Calculated properties

Q: What does PBEsol give for randomly located oxygen interstitial defects (O_i) in tetragonal Al3Zr (I4/mmm, No. 139) (D023 structure, 5.8 per 100 lattice sites)?
A: The typical spacing from one oxygen atom to the closest other oxygen atom is 3.31 Å, the typical dNN(O→Zr) is 2.18 Å, the typical dNN(O→Al) is 1.83 Å, the typical spacing from one zirconium atom to the closest other zirconium atom is 3.96 Å, the typical dNN(Zr→Al) is 2.81 Å and the typical spacing from one aluminum atom to the closest other aluminum atom is 2.84 Å.

Task: estimate the r²SCAN+rVV10//rev-vdW-DF2 result for an orthorhombic NiSi(1 0 2) slab (Pnma, No. 62) (outer planes as cut: Si/Ni/Si/Si at depths of 0.0/0.1/0.3/0.4 Å, axes: 5.2 × 3.4 × 5.6 Å) (remark: not checked against measurements).
Answer: work function Φ 4.8 eV
As measured, NiSi (Pnma) has a work function of 4.82 eV.

Q: What does ωB97X-D3(BJ) give for gaseous ZnH(NEt2)⁻ (doublet, anion of: (diethylamido)hydridozinc) (remark: the ion is at best metastable)?
A: The stockholder (Hirshfeld) charge on Zn is -0.11 e, the q_Hirshfeld(terminal H on central Zn) is -0.26 e, the Hirshfeld charge on the NEt2 ligand is -0.63 e, the Hirshfeld spin population on the Zn atom is 0.73, the Hirshfeld ρs of the terminal H at the central Zn is 0.09 and the Hirshfeld spin population on the NEt2 ligand is 0.18.

Q: What does ωB97M-V//r²SCAN+rVV10 give for the reaction YH2* + F* → Y vacancy + YH2F(g) at a top Y atom (originally bonded to 8 F) on YF3(010) (1.66 nm² cell) (remark: not checked against measurements)?
A: The energy cost of releasing the etch product from the surface into the gas phase is 6.55 eV.

Q: What does PBE0-D3(BJ)//ωB97X-D3(BJ) give for the fragmentation of an isolated CoCl2(OH2) molecule into CoCl2⁻ and H2O upon electron attachment (remark: not checked against measurements)?
A: The minimum energy thermochemically required for the reaction at 0 K is -1.73 eV.

Task: estimate the HSE06 ΔSCF on r²SCAN+rVV10 geometries result for an O atom (in OH; bonded to H, and to C of the surface; donating an H bond to O) of reacted O3 (split into CH3O (with CH3 from the slab, with no bond to the surface) and O2 (on C and Si)) on amorphous SiO2 with 4.1 Si-CH3 per nm² (coverage 0.69 per nm²) (remark: its lab check passed, but had no case like this; one small patch, and a learned potential made the glass; other products may be lower).
Answer: O 1s XPS peak position on a binding-energy scale zeroed at the adsorbate-free surface's vacuum level and calibrated with one measured line 538.22 eV and O 1s core-level shift with respect to the substrate line 0.94 eV

Task: estimate the r2SCAN result for a Ga atom (bonded to 5 O; 2.38 Å from the defect) at an O vacancy (charge 0; the missing O was bonded to 2 In and 1 Ga; nearest metals In at 1.7 Å, In at 2.3 Å, Ga at 2.4 Å, Ga at 3.1 Å and Zn at 3.5 Å) in amorphous In-Ga-Zn oxide (In:Ga:Zn = 3:1:2) (remark: such values missed their lab check; a learned potential made the glass; it may ionize in a larger cell).
Answer: NQCC C_Q for Ga-71 20.2 MHz and quadrupolar asymmetry 0.77

Q: What does r2SCAN give for tetragonal In (I4/mmm, No. 139) (body-centred tetragonal structure, in tension along [110], other stresses relaxed) (remark: in r2SCAN the structure is unstable, or nearly so, even before it's strained; past the peak, where the crystal may have given way)?
A: The volumetric strain at a tensile strain of 2.8% is 0.1 %.

Task: estimate the r2SCAN result for an O atom (bonded to 1 Ga and 2 Zn; 3.07 Å from the defect) at an O vacancy holding two H (charge 0; as two H on metals; the missing O was bonded to 1 Ga and 2 Zn; nearest metals Zn at 1.5 Å, Zn at 2.7 Å, Zn at 2.8 Å, Zn at 3.5 Å and Ga at 3.5 Å) in amorphous InGaZnO4 (remark: not checked against measurements; a learned potential made the glass; the structure isn't a minimum in HSE06; includes a lasting rearrangement of the glass; with the core hole its sign may differ).
Answer: initial-state ΔBE(O 1s) vs. the O mean in the defect-free film 0.58 eV and change in the atom's initial-state O 1s binding energy on introducing the defect 0.76 eV

Task: estimate the transition-state theory on rev-vdW-DF2//r²SCAN+rVV10 result for the reaction HfI4 → HfI3* + I* at a full inhibitor layer of acetylacetone (enol) (bound by Hacac → C5H7O2* + ½ H2; 2.7 per nm²) on W(110) (clean surface) (1.48 nm² cell, gas at 10 Pa) (remark: not checked against measurements; from a constrained structure, not a true saddle; with estimated vibrations).
Answer: log10 of the rate constant from the adsorbed state in s⁻¹ at 250 °C -4.1

Task: estimate the rev-vdW-DF2//r²SCAN+rVV10 result for the reaction P(SiH3)3(g) → P(SiH3)2* + SiH3* (dissociative adsorption) at two bonded surface atoms (bare Si and bare Si) on otherwise H-covered Si(110) (1.25 nm² cell) (remark: not checked against measurements).
Answer: precursor-state adsorption energy before reaction (negative = bound) -1.12 eV and E_rxn (product vs. separated reactants) -2.02 eV

Q: What does B2GP-PLYP-D3(BJ)//ωB97X-D3(BJ) give for the gas-phase ion-pair formation e⁻ + ZnMe(OtBu) → ZnMe⁻ + OtBu⁺ (rearranged) + e⁻ (remark: not checked against measurements)?
A: The minimum energy thermochemically required for the reaction at 0 K is 8.95 eV.

Q: What does r²SCAN + transition-state theory give for O vacancy in amorphous In–Ga–O with a cation ratio In:Ga of 1:5 (180-atom sample no. 1) (remark: a learned potential made the glass; not checked against measurements)?
A: The lg(D / cm² s⁻¹) at 100 °C, Fermi level at EC, with trapping at charge 0 is -22.7, the lg(D / cm² s⁻¹) at 200 °C, Fermi level at EC, with trapping at charge 0 is -18.2, the lg(D / cm² s⁻¹) at 300 °C, Fermi level at EC, with trapping at charge 0 is -15.3 and the lg(D / cm² s⁻¹) at 400 °C, Fermi level at EC, with trapping at charge 0 is -13.3.

Task: estimate the B3LYP-D4/C-PCM result for the second transition state in the aqueous cleavage of the Si-C bond of Si(OH)3-CH3 (a cluster model of a low-k organosilicate) by HF with H3O⁺ (3 further explicit waters, etchant at 1 mol/L, its parts already together, associative path; at this point: Si-C breaks and 2 H transfers).
Answer: d(Si–C) for the bond to the leaving group 2.042 Å and imaginary frequency magnitude 1261 cm⁻¹

Task: estimate the HSE06 on r²SCAN geometries result for an O atom (bonded to 1 In and 2 Ga; 3.12 Å from the defect) at an O vacancy holding one H (charge +1; as H on metal; the missing O was bonded to 3 Ga; nearest metals Ga at 1.8 Å, Ga at 2.3 Å, Ga at 2.8 Å, Ga at 3.0 Å and Ga at 3.1 Å) in amorphous In-Ga-Zn oxide (In:Ga:Zn = 1:4:1) (remark: such values missed their lab check; a learned potential made the glass).
Answer: ¹⁷O quadrupole coupling constant (C_Q) 5.50 MHz

Task: estimate the r²SCAN+rVV10 result for the etch step CF4(g) → CF3 (on 1 Hf and 1 O) + F (on 2 Hf) (CF4 breaking its C-F bond) on bare m-HfO2(001) surface (1.06 nm² cell) (remark: not checked against measurements; the surface is metastable, as it has a lower form).
Answer: Ea from the adsorbed state 1.48 eV, apparent activation barrier relative to the separated reactants 1.09 eV, activation energy of the reverse reaction 4.14 eV and overall energy barrier (largest energy rise from any state to any later state) 1.48 eV

Q: What does r²SCAN+rVV10 give for N2O adsorbed on a β-Si3N4(0001) surface terminated with 6.0 OH nm⁻² and 6.0 NH nm⁻² (coverage 0.67 per nm², intact) (remark: the surface is metastable, as it has a lower form)?
A: The distortion energy of the surface on adsorption is 0.01 eV, the E_def(adsorbate) is 0.00 eV, the ΔE_int of the deformed adsorbate and slab is -0.29 eV, the nonlocal dispersion component of E_ads is -0.13 eV, the change in vibrational zero-point energy (ZPE) due to adsorption is 0.02 eV and the largest harmonic wavenumber of the adsorbed species is 2350 cm⁻¹.

Task: estimate the HSE06 result for hydrogen in an interstitial position in zinc-blende ZnS (in the lowest form on its migration path) (remark: not checked against measurements).
Answer: relaxation volume in charge state -1 with the Fermi level at the valence band maximum 3.8 Å^3 and relaxation volume of the defect with charge -1, electron chemical potential at the CBM -6.3 Å^3

Q: What does r2SCAN give for the Mg-O pair (Mg on Al's site and interstitial O) in Al (Fm-3m) (108-site supercell, 3.34 Å apart, sharing 2 host neighbours, O beside 4 Al)?
A: The minimum O-Al distance is 1.87 Å.

Q: What does RPBE//r²SCAN+rVV10 give for the reaction Hf(NEtMe)4 → Hf(NEtMe)3* + NEtMe* (Hf(NEtMe)4 = tetrakis(ethylmethylamido)hafnium) on Ru(0001) (clean surface) (1.01 nm² cell) (remark: r2SCAN+rVV10 missed its lab check on barriers; crowded by its periodic images)?
A: The activation barrier relative to the adsorbed state is 1.04 eV and the ΔETS (vs. separated reactants) is 1.92 eV.

Q: What does r²SCAN+rVV10 give for a pseudomorphic Rh overlayer on clean TiC(100) (3 monolayers)?
A: The WF is 4.65 eV, the d_min between first-ML atoms and substrate C is 1.97 Å, the first-layer Bader charge per atom is -0.11 e, the magnitude of the Hirshfeld spin moment per top-layer atom is 0.25 μ_B and the top-layer d-band centroid relative to the Fermi energy is -1.71 eV.

Task: estimate the r²SCAN with HSE06 band edges result for Ni on Zn's site in zinc-blende ZnSe (F-43m) (remark: this method missed its lab check on levels).
Answer: ZPL energy for hole capture by the -1 charge state 1.84 eV, lattice relaxation energy for hole capture by the -1 charge state 0.20 eV, average phonon energy ⟨ħω⟩ for hole trapping at a defect of charge -1 21 meV, HR factor S, lower limit (h⁺ capture, charge state -1) 9.2, classical activation energy for non-radiative capture of a hole by the defect with charge -1 3.42 eV and PL FWHM (300 K, hole capture, initial charge -1) 0.24 eV

Q: What does LAK on r²SCAN geometries give for an In atom (bonded to 5 O; 2.88 Å from the defect) at an O vacancy holding two H (charge +2; as one H on metal and a hydroxyl; the missing O was bonded to 3 In; nearest metals In at 2.1 Å, In at 2.2 Å, In at 2.9 Å, Zn at 3.5 Å and In at 3.6 Å) in amorphous ternary oxide containing indium and zinc in a mole ratio of 1 to 5 (remark: such values missed their lab check, which had only other elements; a learned potential made the glass)?
A: The ¹¹⁵In NQCC (C_Q) is 266 MHz.

Task: estimate the r2SCAN result for a carbon dopant on an oxygen site adjacent to hydrogen in an interstitial position in bixbyite In2O3 (charge -1).
Answer: In Bader charge averaged over 3 atoms located 2.2 Å from the center of the defect 1.76 e, Bader atomic charge at a single O site (distance to defect centre: 2.5 Å) -1.29 e, Bader atomic charge at a single O site (distance to defect centre: 2.8 Å) -1.30 e, Bader atomic charge at a single In site (distance to defect centre: 2.9 Å) 1.88 e, O Bader charge averaged over 2 atoms located 2.9 Å from the center of the defect -1.29 e and Bader atomic charge at a single In site (distance to defect centre: 3.3 Å) 1.92 e